Simulation summary

LDA run on BaO2Sn in P4/nmm (remark: doubtful: it includes the strain energy of another functional's geometry) finished: ΔHf = -1.9 eV atom⁻¹
SevenNet-l3i5+D3(BJ) (machine-learned potential) run on Mg4O5Zn in R-3m, -1.5% (10-10) biaxial strain finished: atomic volume = 9 Å³/atom
r²SCAN+D3(BJ) run on Pt2SnTe6 in P-3m1, ε_[1-100] = -2%, uniaxial finished: DOS near EF (about ±0.2 eV) = 0.430 states/eV per atom
PBE run on SiW in P-6m2 (remark: without LO-TO splitting) finished: highest optical phonon frequency at Γ = 394 cm^-1
r2SCAN run on La2O6ScTi in Fm-3m finished: atomic volume = 13 Å³/atom
RPBE run on Mo2Se8SnTi in C2/m, ε_[001] = -3%, uniaxial finished: DOS near EF (about ±0.4 eV) = 0.499 states/eV per atom
r2SCAN run on NbTaW2 in P2/m finished: atomic volume = 17 Å³/atom
PBEsol run on CdZnTe2 in R3m, -0.75% biaxial strain in the (0001) plane (remark: without LO-TO splitting) finished: highest optical phonon frequency at Γ = 182 cm^-1
PBEsol run on hcp Mg in P6_3/mmc finished: DOS near EF (about ±0.2 eV) = 0.426 states/eV per atom, mean magnitude of the group velocity on the Fermi surface = 9.189 10⁵ m/s, Drude ħω_p (rms average over x, y and z) = 7.706 eV, ab-plane unscreened plasma frequency = 7.520 eV, free-carrier plasma energy in the c direction = 8.065 eV, directionally averaged resistivity–mean free path product = 9.510 10⁻¹⁶ Ω m²
r2SCAN run on KLaO6Zr2 in Pmm2 (remark: doubtful) finished: atomic volume = 14 Å³/atom
PBE run on BaCaO6Ti2 in Pm, constrained to the BaSrTi2O6 lattice finished: mean nearest-neighbor separation = 2.026 Å, ⟨dNN⟩ (Ca site, 12-fold coordination) = 2.813 Å
PBE+rVV10L run on Mg4Sn3SiAs8 in P3m1 finished: DOS near EF (about ±0.4 eV) = 0.176 states/eV per atom